With PET-OMat-S (machine-learned potential), we obtain for tetragonal ordered Sn0.25Ge0.75 [P-4m2, no. 115] (chemically ordered, Pmm2) a mean atomic volume of 27.0 Å^3/atom.